Simulation summary

## triclinic ZrTi2O6(110) slab (space group P1)
r2SCAN results
γ_surf: 1.3 J/m^2

## CoSb3 skutterudite(110) slab, spin polarization neglected
r2SCAN results
remark: may be polar
γ_surf: 1.0 J/m^2